Computed values

Be₂B₂O₅ (space group Cm) | r2SCAN | shear modulus: 135 GPa | Young's modulus: 326 GPa